Calculated properties

formula & symmetry & functional & result \\
\hline
tetragonal Ti-Ga-Sn compound Ti$_{4}$Ga$_{5}$Sn & #83 & r2SCAN & closest Ti–Ga contact distance 2.62 Å; closest Ga–Ga contact distance 2.66 Å; closest Ga–Sn contact distance 2.83 Å \\
hexagonal strontium iridium nitride (Sr$_{3}$IrN$_{3}$) & #176 & r2SCAN & mean Bader charge on strontium atoms 1.40 e; mean Bader charge on iridium atoms 0.37 e; mean Bader charge on nitrogen atoms -1.51 e \\
Sc2CoPt & Fm-3m & r2SCAN & unscreened free-electron (Drude) plasma energy 4.30 eV; lowest-energy plasmon 12.26 eV; LSPR quality factor −ε′/ε″ (λ = 633 nm) 0.07; solar-weighted absorptance of an optically thick sample 48 %; luminous transmittance of a 10 nm thick film 32 %; average interband dielectric loss factor ε″ over the 800–2500 nm band 24 \\
monoclinic Mg-Au-Al compound Mg$_{16}$AuAl$_{12}$ & #8 & r2SCAN & maximum ρλ over the transport axes 20.7 ×10⁻¹⁶ Ω m² \\
monoclinic Rb$_{3}$Nb$_{2}$AsSe$_{11}$ & #9 & r2SCAN+rVV10 & effective mass of electrons at an angle of 8° to [10$\bar{1}$] 0.72 mₑ; effective mass of electrons at an angle of 15° to [101] 3.4 mₑ; b-axis electron effective mass 6.0 mₑ \\
tetragonal Y-Zr-In compound YZrIn$_{2}$ & #123 & r2SCAN & mean Bader basin volume V$_{Bader}$ of Y 18.3 Å³; mean Bader basin volume V$_{Bader}$ of Zr 19.1 Å³; mean Bader basin volume V$_{Bader}$ of In 29.1 Å³ \\
C26H24CdF2N8O10 & P-1 & r2SCAN+rVV10 & splitting of the top two valence bands 0.01 eV \\
orthorhombic Nb-Ni-Ru-Ir compound NbNiRuIr & #47 & r2SCAN & maximum ρλ over the transport axes 12.7 ×10⁻¹⁶ Ω m² \\
orthorhombic hafnium nickel phosphide (HfNiP) & #62 & r2SCAN & optical dielectric constant (real part, 633 nm) 6.9; dielectric loss factor ε″ at 633 nm wavelength 22 \\
cubic barium palladium silicide (BaPdSi) & #198 & r2SCAN & R(450 nm) 49 %; R(550 nm) 52 %; R(633 nm) 48 %; R(650 nm) 47 % \\
CaPd2InGa & P4/nmm & r2SCAN & mean Bader charge on calcium atoms 1.46 e; mean Bader charge on palladium atoms -0.95 e; mean Bader charge on indium atoms 0.22 e; mean Bader charge on gallium atoms 0.21 e \\
orthorhombic barium strontium rhodium oxide (BaSr$_{2}$RhO$_{5}$) & #71 & r2SCAN & compression modulus 118 GPa \\
monoclinic V6C5 & C2/m & r2SCAN & intraband plasma frequency 3.18 eV; rms electron group velocity at E$_{F}$ 2.54 ×10⁵ m/s; electrical resistivity times electron MFP 13.5 ×10⁻¹⁶ Ω m²; plasma frequency along the direction where it is lowest 2.91 eV; largest principal plasma frequency 3.50 eV; ρλ product along the best axis 11.1 ×10⁻¹⁶ Ω m² \\
orthorhombic Zr-Pd-Ag compound Zr$_{4}$PdAg & #65 & r2SCAN & single-crystal elastic constant C44 64.1 GPa; single-crystal elastic constant C55 66.0 GPa; single-crystal elastic constant C66 64.5 GPa \\
orthorhombic La-Au-Zn compound La$_{2}$Au$_{5}$Zn$_{3}$ & #72 & r2SCAN & closest Au–Zn contact distance 2.54 Å; closest La–Au contact distance 3.11 Å \\
Hf2CuAl3 & Cm & r2SCAN & maximum ρλ over the transport axes 30.9 ×10⁻¹⁶ Ω m² \\